Computed values

## Co5Ni2Ga (Amm2), neutral Ni-on-Co antisite (site 1 of 3), 32-atom cell
PBEsol results
near-Fermi-level density of states (DOS, window half-width ≈ 0.4 eV): 1.071 states/eV per atom
spin polarization around the Fermi energy: -55.44 %
net spin magnetic moment per cell: 32.66 μB
maximum local spin moment: 1.691 μB

## rhombohedral Cu$_{5}$Al$_{2}$ (R-3m)
PBEsol results
C33: 267.3 GPa
C44: 53.95 GPa
Poisson's ratio from the Hill-averaged bulk and shear moduli: 0.326
polycrystalline longitudinal sound velocity: 5.444 km/s
transverse sound velocity v$_{t}$ of the polycrystalline aggregate: 2.767 km/s
Debye temperature from elastic wave velocities: 398.9 K

## pseudowollastonite-type SrSiO$_{3}$, substitutional S on the O site (SO) (site 4 of 5), 1/18 substitution
DD-RSH-CAM results
calculated maximum bandgap in the neighbourhood of the Fermi energy: 7.654 eV
calculated E$_{LUMO}$ − E$_{HOMO}$: 7.654 eV

## (101)-oriented tetragonal Nb$_{4}$GaGe surface (P4/mcc), 10.0 Å thin film
optB88-vdW results
near-Fermi-level density of states (DOS, window half-width ≈ 0.2 eV): 0.840 states/eV per atom

## monoclinic RbBe$_{2}$F$_{5}$ (C2), substitutional Cs on the Rb site (CsRb), 25% Cs-doped
HSE06 results
calculated maximum bandgap in the neighbourhood of the Fermi energy: 9.257 eV
calculated E$_{LUMO}$ − E$_{HOMO}$: 9.257 eV

## monoclinic PdPtSi$_{2}$S$_{6}$ (Cm)
HSE06 results
median optical transition energy E$_{med}$: 6.838 eV

## cubic VMnAl$_{2}$ (F-43m)
PBEsol results
remark: doubtful: the gap is so narrow that the bands may be inverted
hole effective mass m$_{h}$* harmonically averaged over directions: 0.544 mₑ

## monoclinic ordered BaMgSi$_{0.25}$Ge$_{0.75}$ (Pm)
r²SCAN results
isotropic shear modulus μ (Hill approximation): 21.18 GPa
Hill-averaged Young's modulus: 52.33 GPa
mixing energy relative to BaMgSi and BaMgGe in the Pnma structure: 0.092 meV per atom
Poisson's ratio from the Hill-averaged bulk and shear moduli: 0.236
polycrystalline longitudinal sound velocity: 3.741 km/s
transverse sound velocity v$_{t}$ of the polycrystalline aggregate: 2.200 km/s